Simulation summary

LDA predicts that Ba4CuAu2Zn (Cm) has an average DOS within approximately ±0.4 eV of the Fermi level of 0.754 states/eV per atom. HSE06 predicts that a (010)-oriented surface of SnPb3Se2Te2 (Cm) (d_slab = 8.8 Å) has an E_vac − E_CBM of 3.53 eV. HISS gives SbSeCl (C2/m) a calculated direct band gap of 2.277 eV and a harmonic average of the effective mass of holes over crystal directions of 0.547 m_0. HSE06 gives Sn_i⁰ in Sn3Ge3Si8 (P1) (42-atom cell, μi = μi(pure element)) (remark: doubtful: it includes the strain energy of another functional's geometry) an energy of formation of 3.78 eV. r2SCAN predicts that In_Ge (site 1 of 3) in RhGe4 (P3121) (substituted fraction x = 1/24) has a unit-cell parameter a of 6.219 Å, a lattice constant c of 7.880 Å, an average distance from the dopant site to its 9 nearest neighbors of 2.854 Å and a per-atom volume change ΔV/V0 of 0.934 %. HISS predicts that a (101)-oriented surface of gamma-Rh2SrAs2 (d_slab = 7.6 Å) has a calculated band-gap energy of 0.00 eV. PBEsol+SOC gives RuPrSi2 (P21/m) an average DOS within approximately ±0.2 eV of the Fermi level of 2.068 states/eV per atom, a maximum spin magnetic moment on a single atom of 1.814 μ_B and a largest magnitude of the atomic orbital moment μL of 1.651 μ_B. r2SCAN predicts that a neutral Zr vacancy in Zr2BTe (P63/mmc) (32-atom cell, from the pure elements) has an energy of formation of 5.29 eV. MACE-MPA-0 (machine-learned potential) predicts that a (0001)-oriented surface of Co3Mn (R-3m) (d_slab = 15.8 Å) has an E_surf of 2.06 J/m². PBEsol gives a (110) film of NiTiGe (thickness t ≈ 8 Å (ordered-cell indices), Si substitution at the outermost Ge sites) an E_vac − E_CBM of 4.04 eV. PBEsol gives a (010)-oriented surface of calcium magnesium tungstate (Ca2MgWO6) (P21/c) (d_slab = 11.1 Å) an E_vac − E_CBM of 3.42 eV. MEAM (force field) predicts that Ni4Co3Fe (R3m) has a lowest q = 0 optical phonon frequency ν_opt (minus sign if imaginary) of 56.65 cm⁻¹. HSE06 predicts that Zn11Yb (I41/amd) has an average DOS within approximately ±0.4 eV of the Fermi level of 0.174 states/eV per atom. r2SCAN+SOC gives Li_Ag in AgTi3 (P4/nmm) (substituted fraction x = 1/8) (remark: doubtful: it includes the strain energy of another functional's geometry) a substitution energy E_sub of 0.05 eV. r2SCAN gives Zn4AuCa2Si3 (P-4m2) an average DOS within approximately ±0.4 eV of the Fermi level of 0.240 states/eV per atom. HSE06+D3(BJ) gives Te_S⁰ (site 1 of 2) in Mo3S3SeTe2 (Cm) (36-atom cell, μi = μi(pure element)) (remark: doubtful: it includes the strain energy of another functional's geometry) an energy of formation of 0.88 eV.